First-principles data

compound  case  functional  remark  potential energy with respect to the substrate at rest and the projectile at infinite separation [eV]
pristine platinum (111) surface  one impact of a neutral 14.3 eV Xe atom, θi = 45° from the normal, impact parameters b1 = 1.34 Å and b2 = 1.03 Å (both top-layer Pt), Ts = 0 K, at F_max on the projectile  RPBE on r2SCAN geometries  not checked against measurements; one trajectory, not a mean  6.85
pristine tungsten (100) surface  one impact of a neutral 15 eV He atom, incident along the normal, on a line that passes 1.81 Å from W at the top and 1.89 Å from W at the top, slab at 0 K, at the moment of the greatest force on the projectile  PBEsol on r2SCAN geometries  not checked against measurements; one trajectory, not a mean  11.38
rearranged form of amorphous SiO2 with F  one impact of a neutral 25 eV Ar atom, incident along the normal, on a line that passes 0.81 Å from F at the top and 1.47 Å from Si 1.3 Å below the top, slab at 0 K, at the moment of the greatest force on the projectile  r2SCAN+rVV10 on r2SCAN geometries  not checked against measurements; one trajectory, not a mean; a learned potential made the glass  8.04
graphite (0001)  one impact of a neutral 5 eV Ar atom, θi = 45° from the normal, impact parameters b1 = 1.47 Å and b2 = 0.92 Å (both top-layer C), Ts = 0 K, at F_max on the projectile  PBEsol on r2SCAN geometries  not checked against measurements; one trajectory, not a mean  1.70
bare (-111)-oriented monoclinic HfO2 surface  one impact of a neutral 25 eV Ar atom, incident along the normal, aimed at a point 0.1 Å from the middle of the widest gap between the top atoms, on a line that passes 0.30 Å from O 2.0 Å below the top and 1.78 Å from Hf 1.5 Å below the top, slab at 0 K, at the moment of the greatest force on the projectile  RPBE on r2SCAN geometries  not checked against measurements; one trajectory, not a mean  14.83
monolayer MoS2  one impact of a neutral 5 eV Cl atom, incident along the normal, aimed at a point 0.1 Å from the highest Mo atom, on a line that passes 1.77 Å from S at the top and 1.80 Å from S at the top, slab at 0 K, at the moment of the greatest force on the projectile  RPBE on r2SCAN geometries  not checked against measurements; one trajectory, not a mean  3.91
Si(100)-(2×1) with Cl-saturated dimers (1 Cl on each dimer Si)  one impact of a neutral 25 eV H atom, incident along the normal, on a line that passes 1.91 Å from Si 1.2 Å below the top and 0.14 Å from Si 2.5 Å below the top, slab at 0 K, at the moment of the greatest force on the projectile  r2SCAN+rVV10 on r2SCAN geometries  not checked against measurements; the pseudopotentials make the closest collision's repulsion too low; one trajectory, not a mean  23.06
rearranged amorphous Si3N4 with NH2 and NH groups  one impact of a neutral 15 eV Ar atom, incident along the normal, aimed at a point 0.1 Å from the highest Si atom, on a line that passes 0.60 Å from H 0.7 Å above the top and 0.66 Å from N at the top, slab at 0 K, at the moment of the greatest force on the projectile  PBEsol on r2SCAN geometries  not checked against measurements; one trajectory, not a mean; a learned potential made the glass  4.72
pristine molybdenum (110) surface  one impact of a neutral 25 eV Ar atom, incident along the normal, on a line that passes 1.56 Å from Mo at the top and 1.68 Å from Mo at the top, slab at 0 K, at the moment of the greatest force on the projectile  r2SCAN+rVV10 on r2SCAN geometries  not checked against measurements; one trajectory, not a mean  13.90
initially bare Cu(111), after adding 9.1 Cl per nm²  one impact of a neutral 50 eV Ar atom, incident along the normal, aimed at a point 0.1 Å from the middle of the widest gap between the top atoms, on a line that passes 0.09 Å from Cu 0.5 Å below the top and 1.39 Å from Cu 2.5 Å below the top, slab at 0 K, at the moment of the greatest force on the projectile  r2SCAN+rVV10 on r2SCAN geometries  not checked against measurements; the pseudopotentials make the closest collision's repulsion too high; one trajectory, not a mean  32.01